When gaseous InFBr (name: bromofluoroindium) is calculated with PBE0-D3(BJ)//ωB97X-D3(BJ) (remark: not checked against measurements), the vertical ionization energy is 9.30 eV, the adiabatic ionization energy is 8.35 eV, the vertical electron affinity is 2.64 eV, the adiabatic electron affinity is 3.15 eV and the anion vertical detachment energy is 3.49 eV.
When gaseous SiH3(OAc) (name: (acetato)silane) is calculated with B2GP-PLYP-D3(BJ)//ωB97X-D3(BJ) (remark: not checked against measurements), the vertical ionization energy is 10.75 eV and the adiabatic ionization energy (the cation is in loosely held pieces) is 9.84 eV.
We ran ωB97M-V//ωB97X-D3(BJ) on gaseous ZrF3(NH2) (name: amidotrifluorozirconium) (remark: not checked against measurements) and found that its vertical ionization energy is 10.58 eV, its adiabatic ionization energy is 9.81 eV, its adiabatic electron affinity is 0.22 eV and its anion vertical detachment energy is 1.50 eV.
We ran CCSD(T)//ωB97X-D3(BJ) on gaseous TeO2F (name: fluorodioxotellurium) (remark: not checked against measurements) and found that its vertical ionization energy is 11.28 eV, its adiabatic ionization energy (the cation is rearranged) is 9.89 eV, its vertical electron affinity is 4.12 eV and its anion vertical detachment energy is 4.53 eV.
When gaseous TiF2(OH) (name: difluoro(hydroxo)titanium) is calculated with CCSD(T)//ωB97X-D3(BJ) (remark: not checked against measurements; a large triples correction), the vertical ionization energy is 8.96 eV.
When gaseous SnCl2(OMe2) (name: dichloro(dimethyl ether)tin) is calculated with B2GP-PLYP-D3(BJ)//ωB97X-D3(BJ) (remark: not checked against measurements), the vertical ionization energy is 9.27 eV, the adiabatic ionization energy is 8.75 eV, the adiabatic electron affinity (the anion is in loosely held pieces) is 1.03 eV and the anion vertical detachment energy (the anion is in loosely held pieces) is 1.88 eV.
When gaseous SeCl(SH) (name: chloro(sulfanyl)selenium) is calculated with CCSD(T)//ωB97X-D3(BJ) (remark: not checked against measurements), the vertical ionization energy is 9.34 eV, the adiabatic ionization energy is 8.98 eV, the vertical electron affinity is 0.38 eV and the adiabatic electron affinity is 1.80 eV.
We ran B2GP-PLYP-D3(BJ)//ωB97X-D3(BJ) on gaseous SnMeF (name: fluoro(methyl)tin) (remark: not checked against measurements) and found that its vertical ionization energy is 8.92 eV, its adiabatic ionization energy is 8.63 eV, its vertical electron affinity is 0.75 eV, its adiabatic electron affinity is 0.87 eV and its anion vertical detachment energy is 0.93 eV.
We ran ωB97M-V//ωB97X-D3(BJ) on gaseous CoI(CO)3 (name: tricarbonyliodocobalt) (remark: not checked against measurements; a ground state's spin is unsure; spin-contaminated) and found that its vertical ionization energy is 8.32 eV.
We ran ωB97M-V//ωB97X-D3(BJ) on gaseous IrI(CO)2 (name: dicarbonyliodoiridium) (remark: not checked against measurements) and found that its vertical ionization energy is 9.18 eV, its adiabatic ionization energy is 8.87 eV and its adiabatic electron affinity is 2.24 eV.
When gaseous ZrCpF (name: (cyclopentadienyl)fluorozirconium) is calculated with PBE0-D3(BJ)//ωB97X-D3(BJ) (remark: not checked against measurements), the vertical ionization energy is 6.16 eV, the adiabatic ionization energy is 6.07 eV and the vertical electron affinity is 0.61 eV.
When gaseous LiCp (name: (cyclopentadienyl)lithium) is calculated with B2GP-PLYP-D3(BJ)//ωB97X-D3(BJ) (remark: not checked against measurements), the vertical ionization energy is 8.06 eV and the adiabatic ionization energy is 7.63 eV.
When gaseous GaEt3 (name: triethylgallium (TEGa)) is calculated with B2GP-PLYP-D3(BJ)//ωB97X-D3(BJ), the vertical ionization energy is 8.77 eV.
We ran ωB97M-V//ωB97X-D3(BJ) on gaseous [CuH]2 (name: copper monohydride dimer) (remark: not checked against measurements; the double hybrid and the other functionals disagree) and found that its vertical ionization energy is 8.27 eV.
We ran CCSD(T)//ωB97X-D3(BJ) on gaseous As(tBu) (name: (tert-butyl)arsenic) (remark: not checked against measurements) and found that its vertical ionization energy is 8.41 eV, its adiabatic ionization energy (the cation is rearranged) is 7.93 eV, its vertical electron affinity is 0.83 eV, its adiabatic electron affinity is 0.93 eV and its anion vertical detachment energy is 0.91 eV.
We ran B2GP-PLYP-D3(BJ)//ωB97X-D3(BJ) on gaseous GaMe(NEt2) (name: (diethylamido)(methyl)gallium) (remark: not checked against measurements) and found that its vertical ionization energy is 6.99 eV, its adiabatic ionization energy is 5.63 eV, its vertical electron affinity is 0.66 eV, its adiabatic electron affinity is 1.23 eV and its anion vertical detachment energy is 1.55 eV.
When gaseous SiCl2(NMe3) (name: dichloro(trimethylamine)silicon) is calculated with PBE0-D3(BJ)//ωB97X-D3(BJ) (remark: not checked against measurements), the vertical ionization energy is 7.99 eV, the adiabatic ionization energy is 7.18 eV, the adiabatic electron affinity (the anion is in loosely held pieces) is 0.20 eV and the anion vertical detachment energy (the anion is in loosely held pieces) is 3.07 eV.
We ran ωB97M-V//ωB97X-D3(BJ) on gaseous SiH3CH2SiH2Me (name: 1,3-disilabutane) and found that its vertical ionization energy is 10.69 eV and its adiabatic ionization energy is 9.62 eV.
When gaseous Ti(OMe)3 (name: trimethoxotitanium) is calculated with ωB97M-V//ωB97X-D3(BJ) (remark: not checked against measurements), the vertical ionization energy is 7.06 eV and the adiabatic ionization energy is 6.77 eV.
We ran r²SCAN-D4//ωB97X-D3(BJ) on gaseous V(SH) (name: (sulfanyl)vanadium) (remark: not checked against measurements) and found that its vertical ionization energy is 7.15 eV, its adiabatic ionization energy is 7.12 eV and its adiabatic electron affinity is 0.70 eV.
When gaseous SiCl4(PMe3) (name: tetrachloro(trimethylphosphine)silicon) is calculated with B2GP-PLYP-D3(BJ)//ωB97X-D3(BJ) (remark: not checked against measurements), the vertical ionization energy is 9.41 eV, the adiabatic ionization energy (the cation is in loosely held pieces) is 7.56 eV, the adiabatic electron affinity is 0.63 eV and the anion vertical detachment energy is 1.91 eV.
We ran ωB97M-V//ωB97X-D3(BJ) on gaseous TeBr4 (name: tellurium tetrabromide) (remark: not checked against measurements) and found that its vertical ionization energy is 9.47 eV, its adiabatic ionization energy is 9.21 eV, its vertical electron affinity is 2.15 eV, its adiabatic electron affinity is 3.49 eV and its anion vertical detachment energy is 4.43 eV.
We ran ωB97M-V//ωB97X-D3(BJ) on gaseous TiF2(NH2) (name: amidodifluorotitanium) (remark: not checked against measurements) and found that its vertical ionization energy is 8.49 eV, its adiabatic ionization energy is 8.22 eV and its vertical electron affinity is 0.38 eV.
We ran B2GP-PLYP-D3(BJ)//ωB97X-D3(BJ) on gaseous BF2Cl (name: chlorodifluoroborane) and found that its vertical ionization energy is 12.87 eV and its adiabatic ionization energy is 12.43 eV.
We ran PBE0-D3(BJ)//ωB97X-D3(BJ) on gaseous InMe(NMe2)2 (name: bis(dimethylamido)(methyl)indium) (remark: not checked against measurements) and found that its vertical ionization energy is 6.99 eV, its adiabatic ionization energy is 6.79 eV, its adiabatic electron affinity is 0.57 eV and its anion vertical detachment energy is 1.25 eV.
We ran PBE0-D3(BJ)//ωB97X-D3(BJ) on gaseous Mo(NtBu)(OH)2 (name: (tert-butylimido)dihydroxomolybdenum) (remark: not checked against measurements; a ground state's spin is unsure) and found that its vertical ionization energy is 6.68 eV, its adiabatic ionization energy is 6.54 eV, its vertical electron affinity is 0.25 eV and its adiabatic electron affinity is 0.93 eV.
When gaseous Zr(OMe)3 (name: trimethoxozirconium) is calculated with ωB97M-V//ωB97X-D3(BJ) (remark: not checked against measurements), the vertical ionization energy is 6.08 eV, the adiabatic ionization energy is 5.87 eV, the vertical electron affinity is 0.17 eV, the adiabatic electron affinity is 0.25 eV and the anion vertical detachment energy is 0.25 eV.
We ran ωB97M-V//ωB97X-D3(BJ) on gaseous HfMe(OMe) (name: methoxo(methyl)hafnium) (remark: not checked against measurements) and found that its vertical ionization energy is 6.61 eV, its adiabatic ionization energy is 6.27 eV, its vertical electron affinity is 0.11 eV, its adiabatic electron affinity is 0.23 eV and its anion vertical detachment energy is 0.30 eV.
We ran B2GP-PLYP-D3(BJ)//ωB97X-D3(BJ) on gaseous OsOF3 (name: trifluorooxoosmium) (remark: not checked against measurements; spin-contaminated) and found that its vertical ionization energy is 11.65 eV and its anion vertical detachment energy is 3.89 eV.
We ran B2GP-PLYP-D3(BJ)//ωB97X-D3(BJ) on gaseous GaH3(NCMe) (name: (acetonitrile)trihydridogallium) (remark: not checked against measurements) and found that its vertical ionization energy is 9.69 eV, its adiabatic ionization energy is 8.61 eV, its adiabatic electron affinity is 0.14 eV and its anion vertical detachment energy is 1.64 eV.
When gaseous (SiCl3)2O (name: hexachlorodisiloxane) is calculated with B2GP-PLYP-D3(BJ)//ωB97X-D3(BJ), the vertical ionization energy is 11.57 eV, the adiabatic ionization energy is 10.87 eV and the adiabatic electron affinity is 0.71 eV.
When gaseous GaCl3(PH3) (name: trichloro(phosphine)gallium) is calculated with r²SCAN-D4//ωB97X-D3(BJ) (remark: not checked against measurements), the vertical ionization energy is 10.20 eV, the adiabatic electron affinity (the anion is in loosely held pieces) is 1.46 eV and the anion vertical detachment energy (the anion is in loosely held pieces) is 3.43 eV.